DFT results

When the (100) surface of MgY2S3 (I4/mmm) (7.6 Å film) is calculated with HSE03 (remark: doubtful: it includes the strain energy of another functional's geometry), the γ_surf is 1.05 J/m².
When a neutral S-on-Sn antisite (site 2 of 4) in Sn4S3Se2Te3 (P3m1) (36-atom cell, from the pure elements) is calculated with r²SCAN+D3(BJ), the energy of formation is 1.40 eV.
We ran optB86b-vdW on a neutral Zr vacancy in Zr2Cr3Si (P63/mmc) (36-atom cell, from the pure elements) (remark: doubtful: it includes the strain energy of another functional's geometry) and found that its energy of formation is 3.78 eV.
We ran B1WC on Cs substituting for Rb in Rb2NiBr5 (I4mm) (1 in 8) and found that its computed largest gap near E_F is 1.345 eV, its computed energy gap between occupied and unoccupied states is 1.345 eV, its total magnetic moment per cell is 4 μB and its largest local magnetic moment (spin contribution) is 0.909 μB.
We ran DFT-r2SCAN on Ti2IrRh (Cmcm) and found that its length of lattice vector a is 3.036 Å, its b-axis length is 18.94 Å, its c-axis length is 4.244 Å, its volumetric mass density is 10.64 g/cc, its nearest-neighbor distance averaged over all atoms is 2.563 Å and its shortest nearest-neighbor distance is 2.543 Å.
When the (11-20) TiV2C2 surface (R-3m) (7.3 Å thin film) is calculated with DFT-r2SCAN, the vacuum work function is 3.58 eV.
We ran DFT-r2SCAN on P substituting for C (site 1 of 4) in Hf7TiC8 (P4/mmm) (1 in 16) and found that its length of lattice vector a is 4.654 Å, its c-axis length is 9.289 Å, its avg. dopant–NN distance (6 neighbors) is 2.444 Å and its relative change in mean atomic volume is 2.803 %.
We ran DFT-HSE06 on the (100) surface of Rh2Si (Pnma) (10.7 Å film) and found that its electronic density of states near the Fermi level (within about 0.2 eV) is 0.502 states/eV per atom.